| formula | symmetry | case | functional | remark | result |
|---|---|---|---|---|---|
| Ti-Rh compound TiRh3 | Pm-3m | substitutional manganese impurity at the titanium site, 1 in 8 | DFT (PBEsol) | - | substitutional energy 2.27 eV |
| In-Ga-Bi compound InGa4Bi | P6/mmm | (11-20) surface plane, 9.5 Å film | DFT (PBEsol) | doubtful | density of electronic states g(E) within roughly 0.2 eV on either side of the Fermi level 0.379 states/eV per atom |
| Ag4Mn3Te8 | R-3m | Cr substituting for Mn, 1 in 6 | DFT (r2SCAN) | - | a 8.157 Å; c 21.09 Å; average nearest-neighbor distance at the 6-coordinate dopant site 2.753 Å; relative change in volume per atom -0.284 % |
| K3CuC4N4 | R3c | - | PBEsol+DMFT | - | max. long-lived d moment (PM state) 0.004 μB; maximum short-time (τ = 0) d-shell moment 0.422 μB |
| Ta-Pd compound TaPd | P4/mmm | (110) surface plane, 7.9 Å film | DFT (r2SCAN) | - | calculated VBM–CBM gap 0.00 eV |
| CrPt2Ni | P4/mmm | Mn substituting for Cr, 1 in 8 | DFT (r2SCAN) | - | density of electronic states g(E) within roughly 0.4 eV on either side of the Fermi level 0.892 states/eV per atom; spin polarisation near the Fermi level 20.69 %; net magnetic moment of the simulation cell (spin only) 32.47 μB; largest on-site spin moment 3.973 μB |
| PtAl4Ge (platinum aluminum germanide) | P4/mmm | - | PET-MAD-S 1.6 (machine-learned potential) | - | formation energy per atom -0.52 eV atom⁻¹ |
| WC-type molybdenum monocarbide | - | substitutional nitrogen impurity at the carbon site, 1 in 18 | DFT-LDA | doubtful: it includes the strain energy of another functional's geometry | substitutional energy -2.04 eV |
| SrTaNO2 | P4mm | neutral Ta vacancy, 30-atom cell, from the pure elements | SevenNet-0 (machine-learned potential) | - | defect formation energy 12.48 eV |
| Ga2Al4P3As3 | Pm | Sn substituting for As (site 3 of 3), 1 in 6 | DFT (r2SCAN) | doubtful: the moment doesn't fit the electron count, so bands are partly filled on this k-mesh | net magnetic moment of the simulation cell (spin only) 0.554 μB; largest on-site spin moment 0.144 μB |
| Sr-Rh-Zn compound SrRh2Zn2 | Fmmm | substitutional cadmium impurity at the zinc site (5-fold site), 1 in 12 | PET-MAD-S 1.6 (machine-learned potential) | - | substitutional energy 0.66 eV |
| CdZn4Se3Te2 | Imm2 | - | DFT (r2SCAN) | - | conduction-band effective mass 0.12 m₀ |